{"compound": "Si-O cleavage by aqueous OH⁻ etchant in a Si(OH)3-OB(OH)2 cluster model of BSG (borosilicate glass)", "system": "associative pathway, 3 additional explicit waters, etchant concentration 1 mol/L", "method": "ωB97M-V/SMD//B3LYP-D4", "remark": "this method missed its lab check", "electronic energy of the reactant complex relative to the separated reactants [kJ/mol]": -103.3, "electronic energy of the first transition state relative to the separated reactants (Si-O forms and H transfer) [kJ/mol]": -42.9, "electronic energy of the intermediate relative to the separated reactants (adduct) [kJ/mol]": -88.7, "electronic energy of the second transition state relative to the separated reactants (Si-O breaks) [kJ/mol]": -68.1, "electronic energy of the product complex relative to the separated reactants [kJ/mol]": -96.7}